In<sub>5</sub>Au<sub>3</sub>Ag<sub>2</sub> (space group Pm, No. 6)
functional: DFT (LDA)
remark: doubtful: the cell and its end members may not have kept one structure
energy of mixing from AgIn and AuIn in the Pm structure: -17.23 meV/atom